Simulation summary

| compound | symmetry | method | result |
|---|---|---|---|
| TaNb2Au2 | I4/mmm | r2SCAN | K0 194 GPa |
| ErNiB4 | I4/mmm | r2SCAN | Bader volume averaged over Er sites 13.5 Å³; Bader volume averaged over Ni sites 11.2 Å³; Bader volume averaged over B sites 8.6 Å³ |
| YPt6Ga | P4/mmm | r2SCAN | electric field gradient (EFG) Vzz at yttrium nuclei 0.56 ×10²¹ V/m²; η of the EFG at Y 0.00; electric field gradient (EFG) Vzz at gallium nuclei -1.23 ×10²¹ V/m²; η of the EFG at Ga 0.00; modulus of the gallium nuclear quadrupole coupling e²Qq/h 5.07 MHz; highest nuclear quadrupole resonance frequency of gallium 2.54 MHz |
| Hf3Al3C | Fd-3m | r2SCAN | Hf–C nearest-neighbor distance 2.28 angstrom; minimum Al–Al interatomic distance 2.67 angstrom |
| Rb4BiH | Cmcm | r²SCAN+rVV10 | electron mass parallel to the c-axis 0.28 m₀; effective electron mass in the b direction 0.28 m₀; electron effective mass me* along the a direction 0.32 m₀ |
| C19H20O | Cmc21 | r²SCAN+rVV10 shifted to the HSE06 gap | direct optical absorption onset E_onset at 1 μm⁻¹ 4.38 eV; computed E_onset − Eg 0.00 eV; direct optical absorption onset E_onset at 10 μm⁻¹ 4.38 eV; direct absorption coefficient at 589 nm 0.00 per μm; ideal solar cell efficiency for a 0.5 μm thick absorber with direct absorption only 0.0 % |
| YNiZn2 | Cmcm | r2SCAN | ΔHf -0.42 eV atom⁻¹ |
| Y2Zr2O5Se2 | I4/mmm | r2SCAN | energy above the convex hull 43 meV atom⁻¹; cohesive energy Ec 6.81 eV atom⁻¹; density 5.18 g/cm3 |